Calculated properties

Within LAK on r2SCAN geometries, a Zn atom (bonded to 4 O; 2.65 Å from the defect) at interstitial H (charge -1; as H on metal; nearest metals Zn at 1.7 Å, Zn at 1.7 Å, Zn at 2.7 Å, In at 2.9 Å and Zn at 3.0 Å) in amorphous indium gallium zinc oxide with an atomic ratio of In:Ga:Zn = 1:1:2 (remark: such values missed their lab check; a learned potential made the glass; usually not the lowest form at this charge) is found to have a C_Q(⁶⁷Zn) of 24.9 MHz.